DFT results

r2SCAN meta-GGA run on Si impurity at the bcc-W Σ13(431)[-111] STGB, W substitutional site, 1.8 Å off the boundary plane, 1 solute/1.02 nm² (remark: this method missed its lab check) finished: E_seg vs. substitutional solute in bulk W (E_seg < 0: segregation favored) = -0.82 eV